Computed values

With PET-MAD-S 1.6 (machine-learned potential), we obtain for MoZn2 (R-3m) (remark: without LO-TO splitting) a top optical phonon of 226 cm⁻¹.